Simulation summary

* the reactant complex of the gas-phase abstraction Sb(N(CH3)2)3 + O → Sb(CH3NCH2)(N(CH3)2)2 + OH, triplet: r²SCAN-D4//ωB97X-D3(BJ) (remark: not checked against measurements) relative enthalpy at 298 K (vs. separated reactants) -211.2 kJ/mol
* bare Rh(111), intact adsorbed GaEt3, coverage 1.01 per nm²: r²SCAN on r²SCAN+rVV10 geometries (remark: at best metastable, as a reacted form is lower) work function of the adsorbate-covered surface 3.93 eV
* otherwise clean GaN(10-10), reaction N2H4(g) + CH3* → N2H3* + CH4(g) (exchange with a surface group; the molecule's H atom bonds to the surface group's C atom, and the rest of the molecule stays on the surface) at a surface Ga atom, a neighbouring N bears H, 1.32 nm² cell: HSE06-D3(BJ)//r²SCAN+rVV10 (remark: not checked against measurements) transition-state energy relative to the adsorbed state 2.05 eV, saddle-point energy relative to the separated reactants -0.06 eV, reverse barrier from the adsorbed products 0.80 eV
* single Ar atom inserted into amorphous Ti37Al27C36, mean of the per-cell values: r²SCAN (remark: not checked against measurements; a site's energy may be too low, if the glass itself settled; a most stable site has a host atom moved to another place, and a lower one may have been missed; the glass itself settled at a site, which makes this unsure; a learned potential made the glass) zero-point correction to the solution energy at the most stable site (from Ar gas) 0.03 eV